formula  space group  functional  shear modulus [GPa]  Young's modulus [GPa]
PrCo2Ge2  I4/mmm  r2SCAN meta-GGA  70  174
CuIn2Ga2O7  P63/mmc  r2SCAN meta-GGA  50  137
Li₂HgSiO₄  Pmn2₁, No. 31  r2SCAN meta-GGA  42  108
CaRhAl  Pnma, No. 62  r2SCAN meta-GGA  29  78
Sc4Ti3WN8  Pmmn  r2SCAN meta-GGA  196  474
Hf₇Al₂C₅  R3̄m, No. 166  r2SCAN meta-GGA  138  326
CuPtTe  P-3m1  r2SCAN+D4  37  95
MoTeO₆  Pc, No. 7  r2SCAN+U  86  190
LiYGe  P-62m  r2SCAN meta-GGA  52  122
MnTi3Te6  R-3  r2SCAN meta-GGA  28  68
Sc₃Ti₃N₅  Pmmm, No. 47  r2SCAN meta-GGA  139  343
Sc₂Mo₂AlC₂Cl  P6₃/mmc, No. 194  DFT (PBEsol)  89  223
YTh₂CN₂  P3̄m1, No. 164  r2SCAN meta-GGA  93  236
Fe3GaB2  P6/mmm  r2SCAN meta-GGA  49  131
Zn3CrN4  Pmn21  r2SCAN meta-GGA  69  182
Li₅In₂SbTe₂S₆  P2, No. 3  r2SCAN+rVV10  15  39
Ni2RhO6  P42/mnm  r2SCAN meta-GGA  92  244
lanthanum magnesium pentaborate  P2₁/c, No. 14  r2SCAN meta-GGA  80  204
ScHf₃Co₂  Fd3̄m, No. 227  r2SCAN meta-GGA  40  107
NiPt₃  R3̄m, No. 166  r2SCAN meta-GGA  83  224
CuGa₂(SeO₃)₄  P2₁/c, No. 14  r2SCAN+U+rVV10  20  49
KNiO  Fmmm, No. 69  r2SCAN meta-GGA  15  40
CsScO2  Pbca  r2SCAN meta-GGA  22  56
Ba₂Pa₂O₇  Fd3̄m, No. 227  r2SCAN meta-GGA  56  144
Tl2Ba5Mn5(SO4)12  P1  r2SCAN+U  26  62
Bi2Cu4O5  C2  r2SCAN meta-GGA  20  52
AuIn₃As₂Te₂  P4̄m2, No. 115  r2SCAN meta-GGA  21  55
Sc₇Ti₂₂TaW₃N₃₃  Cm, No. 8  r2SCAN meta-GGA  180  444
PbCd₃Si₂O₉  P2₁/c, No. 14  r2SCAN meta-GGA  46  124
Na₃InGa₂O₆  C2/m, No. 12  r2SCAN+rVV10  78  194
MnFe₃GeAs₃  Pm, No. 6  r2SCAN meta-GGA  67  159
Pt₃AlSi₅  Imm2, No. 44  r2SCAN meta-GGA  43  119